DFT results

We ran r2SCAN on Sc3CrFe8 (space group R3m) and found that its product of resistivity and electron mean free path along the least favourable axis is 22.6 ×10⁻¹⁶ Ω m² and its spin polarization P of the electric current is 65 %.
When TaSiAs (space group P4/nmm) is calculated with r2SCAN, the product of resistivity and electron mean free path along the least favourable axis is 32.8 ×10⁻¹⁶ Ω m².
When Cm2Rh3Cu (space group R-3m) is calculated with r2SCAN, the product of resistivity and electron mean free path along the least favourable axis is 12.7 ×10⁻¹⁶ Ω m².
We ran r2SCAN on Sc3PdGa3Si2 (space group P-62m) and found that its product of resistivity and electron mean free path along the least favourable axis is 28.0 ×10⁻¹⁶ Ω m².